Pt4S3Se3Te2 [P1], As substituting for Te (site 1 of 2), 1 in 4 / MS-B86bl (remark: doubtful: it includes the strain energy of another functional's geometry) / substitutional energy: 0.36 eV
SrCuGa2Al [I-4m2], Au substituting for Cu, 1 in 5 / PET-OMat-S (machine-learned potential) / substitutional energy: -0.77 eV
Mg4Y5Ag [P4/mmm], Hf substituting for Y (site 3 of 3), 1 in 20 / r2SCAN+SOC (remark: doubtful: it includes the strain energy of another functional's geometry) / substitutional energy: 1.21 eV
tetragonal Zn2SnGeN4 [I-4, No. 82], In-for-Zn substitution (In_Zn) (site 1 of 2), substituted fraction x = 1/8 / OFR2 (remark: doubtful: it includes the strain energy of another functional's geometry) / substitutional energy: 1.21 eV